Computed values

* InGaSb2 (space group I-42d), (110) surface, 13.4 Å film: HSE CBM depth below vacuum 3.79 eV
* 2H-CuAlO<sub>2</sub> (space group P6<sub>3</sub>/mmc, No. 194), (10-10) surface, 7.4 Å film: BEEF-vdW CBM depth below vacuum 3.61 eV
* MgCdZn2O4 (space group I-4m2), (100) surface, 6.6 Å film: HSEsol CBM depth below vacuum 3.36 eV
* Hf2CN4 (space group P-3m1), (10-11) surface, 8.5 Å film: HSE CBM depth below vacuum 2.28 eV
* Ba<sub>2</sub>SiO<sub>2</sub>S<sub>2</sub> (space group P2<sub>1</sub>/m, No. 11), (0 1 0) surface, 9.1 Å film: r²SCAN CBM depth below vacuum 2.07 eV
* Ga<sub>4</sub>Se<sub>3</sub>Te<sub>3</sub> (space group Cm, No. 8), (0 1 0) surface, 6.1 Å film: WC CBM depth below vacuum 3.83 eV
* SrCuBi (space group P-6m2, No. 187), (11-20) surface, 4.5 Å film: r²SCAN+rVV10+SOC CBM depth below vacuum 2.82 eV
* N2S3Cl2 (space group P21), sheet, 2 layers: HSE03 (remark: doubtful) CBM depth below vacuum 4.20 eV